First-principles data

| crystal | space group | case | theory | remark | result |
|---|---|---|---|---|---|
| F6FeLiRa | P312 | (11-20)-oriented surface, 10.6 Å thick film | DFT-HSE06 | - | surface energy 0.46 J/m2 |
| Pd4Pt4Zn | I4/mmm | (100)-oriented surface, 8.2 Å thick film | PET-OMat-S (machine-learned potential) | - | surface energy 1.80 J/m2 |
| BiNa2O6Ta | R3 | molybdenum substituting for tantalum, 25% Mo-doped | DFT-PBEsol | - | calculated largest Eg near the Fermi energy 0.873 eV; calculated gap between the highest occupied and lowest unoccupied levels 0.000 eV |
| Fe3Ga3HfRh3Ti2 | Imm2 | - | HISS | doubtful | calculated energy band gap 1.32 eV |
| CGaMo2 MAX phase | - | - | vdW-DF-cx | - | DOS near EF (about ±0.4 eV) 0.591 states/eV per atom |
| BaGe2Mg2 | I4/mmm | tin substituting for magnesium, site fraction 1/10 | DFT-r2SCAN | - | energy of substitution 0.86 eV |
| Ag3AsS4 | I-42m | (100)-oriented surface, 8.4 Å thick film | DFT (LDA) | doubtful: it includes the strain energy of another functional's geometry | surface energy 0.53 J/m2 |
| CdSb4Sn2Zn | I-4 | - | sX-LDA | doubtful: the gap is so narrow that the bands may be inverted | electron effective mass m* 0.02 m0 |
| CFe2Sn2Y2 | C2/m | (010)-oriented surface, 6.1 Å thick film | DFT-PBEsol | - | average nearest-neighbour interatomic distance 2.168 Å; vertical distance between the film's topmost and bottommost nuclei 4.516 Å; shortest interatomic distance 1.727 Å |
| BaSiTe3 | P-1 | (100) surface, 16.9 Å film | DFT-PBEsol | - | surface energy 0.13 J/m2 |
| LuO6Sr2W | C2/m | neutral strontium self-interstitial, relative to the pure elements, supercell of 30 atoms | r2SCAN+D3(BJ) | doubtful: it includes the strain energy of another functional's geometry | formation enthalpy 5.05 eV |
| Br6CuRu | C2/m | - | rVV10 | doubtful | formation energy from the elements -0.55 eV per atom |
| Fe2Ge | I4/mmm | - | DFT-PBEsol | - | lowest optical phonon frequency at Γ (imaginary shown as negative) 157.3 1/cm |
| H2INa3 | - | film, in (100) orientation,, slab thickness of about 9 Å, indexed in the ordered cell, Na atoms nearest the surface replaced with Rb | DFT (LDA) | - | calculated energy band gap 2.90 eV |
| TaSi2C3 | Cmc21 | (110) surface, 14.7 Å film | DFT-r2SCAN | - | average nearest-neighbour interatomic distance 1.884 Å; vertical distance between the film's topmost and bottommost nuclei 13.24 Å; shortest interatomic distance 1.792 Å |
| CrRh2 | I4/mmm | (110)-oriented surface, 9.4 Å thick film | DFT-r2SCAN | - | DOS near EF (about ±0.2 eV) 1.092 states/eV per atom |